* monolayer MoSi2N4 on Ni(100): r2SCAN+rVV10 unrelaxed W<sub>sep</sub> 0.847 J/m^2, monolayer–substrate separation 2.12 Å, contact work function 5.067 eV, vacuum level change (sheet-covered minus bare surface) -1.593 eV
* NiAl(110) contact to AgAlTe<sub>2</sub>(110): r2SCAN+rVV10 with HSE06 band edges (remark: this method failed a lab check: a barrier's change between two metals on one substrate) n-type barrier height 0.85 eV, p-type barrier height 1.11 eV
* OsSb<sub>2</sub>(110)/rhombohedral BaTiO<sub>3</sub>(11-20) interface: r2SCAN+rVV10 with HSE06 band edges valence band offset of OsSb<sub>2</sub> with respect to BaTiO<sub>3</sub> 2.58 eV, conduction band offset of OsSb<sub>2</sub> with respect to BaTiO<sub>3</sub> -0.20 eV
* β-Ga<sub>2</sub>O<sub>3</sub>(100)–Sr<sub>5</sub>Ge<sub>3</sub> interface: r²SCAN interfacial energy σ -2.36 J/m^2
* Si substituting for Ga at the As-terminated ErAs(001)/GaAs(001) interface, 0.78×10¹⁴ per cm²: r²SCAN (remark: a nearly equal site gives another shift; the reference site may not be converged; an idealized interface; this method failed its lab check on Si and Ge) segregation energy from bulk GaAs -0.67 eV
* ZnTe(001)–ZrSi<sub>2</sub> interface: r²SCAN interfacial energy σ 0.23 J/m^2
* Cr<sub>5</sub>B<sub>3</sub>(112) covered by TiB(101): r2SCAN+rVV10 work of separation 5.99 J/m^2, closest atomic contact across the interface 2.10 Å, Φ(TiB) − Φ(Cr<sub>5</sub>B<sub>3</sub>) -0.79 eV
* rhombohedral LaAlO<sub>3</sub>(11-20) covered by Fe<sub>3</sub>C(011): r2SCAN+rVV10 (remark: this method failed a lab check: work of separation) work of separation 1.44 J/m^2